DFT results

[PW91] OsCa₂H₆ [Fm3̄m] (remark: doubtful): hole effective mass m_h* harmonically averaged over directions = 5.747 m_0
[DFT-PBE] Ni₂GeSi [P2₁/m], (010) surface plane, 6.8 Å film: workfunction = 4.62 eV